Simulation summary

Calculations on the reaction CHOH* → HCO* + H* on Si-terminated IrSi(011) (axes b < a < c) with rev-vdW-DF2 yield an O-H separation at the saddle point for the dissociating bond of 1.23 angstrom, an imaginary frequency of the transition state (magnitude, rigid slab) of 1233 cm⁻¹, a total net Bader charge of the adsorbed species in the TS geometry of -1.11 e and a zero-point energy contribution to the forward activation barrier of -0.16 eV. Calculations on an O atom (bonded to 1 In, 2 Ga and 1 Zn; to 2 Ga and 1 Zn without the defect; 3.06 Å from the defect) at an O vacancy (charge 0; the missing O was bonded to 2 In and 1 Ga; nearest metals Ga at 1.6 Å, In at 1.9 Å, In at 2.6 Å, In at 3.5 Å and In at 3.7 Å) in a-InGaZnO (In:Ga:Zn = 3:1:1) with r²SCAN (remark: such values missed their lab check; a learned potential made the glass; it may ionize in a larger cell; the sign means little, as η is near 1) yield a ¹⁷O C_Q of 3.02 MHz and an electric field gradient asymmetry parameter of 0.92. Calculations on a Zn atom (bonded to 4 O at 1.99 to 2.04 Å) in amorphous gallium-zinc oxide (2:1 Ga:Zn) (defect-free, quenched sample 1) with r²SCAN with semicore states (remark: such values missed their lab check; a learned potential made the glass) yield a ⁶⁷Zn C_Q of -10.4 MHz. Calculations on a freestanding 1.95-nm-thick (001)-oriented thin film of tungsten disilicide (space group I4/mmm, no. 139) (15 atomic layers, both faces Si-terminated and cut 1.29 Å above the next W layer, 300 K, current along [110]) with RPBE on rescaled r²SCAN geometries (remark: not checked against measurements) yield a ballistic conductance divided by width (Gb/W) of 6.21 G₀/nm, a Sharvin conductance per unit area of 0.244 ×10¹⁵ S/m², a bulk-normalized ballistic conductance per area of 1.84 and a conductivity relative to bulk at the same constant relaxation time of 1.35. With B2GP-PLYP-D3(BJ)//ωB97X-D3(BJ), we obtain for the gas-phase dissociative electron attachment e⁻ + SiMe(vinyl) → SiMe⁻ + C2H3 (remark: not checked against measurements) a 0 K thermochemical threshold energy of 2.88 eV. Calculations on the aqueous cleavage of the Si-O bond of Si(OSiH3)(OH)2-OSiH3 (a cluster model of SiO2) by HF (6 further explicit waters, etchant at 1 mol/L, associative path) with PBE0-D3(BJ)/SMD//B3LYP-D4 (remark: this method missed its lab check) yield a Gibbs free energy barrier at 25 °C (largest rise from the reactants or any preceding minimum) of 61.7 kJ/mol and a log10 of the reaction rate per bond in 1/s from the Eyring equation at 25 °C with 1 M etchant of 2.0. Calculations on the gas-phase dissociation WO(OMe)2⁻ → W(OMe)2⁻ + O with ωB97M-V//ωB97X-D3(BJ) (remark: not checked against measurements) yield a ΔE_diss(0 K) of 7.72 eV. Calculations on gaseous Ge(CH2Ph)Cl3 (name: (benzyl)trichlorogermane) with ωB97M-V//ωB97X-D3(BJ) yield a C(2p) character of the hole left by vertical ionisation of 90 % and a r.m.s. radius of the orbital that loses an electron on vertical ionisation of 2.2 angstrom.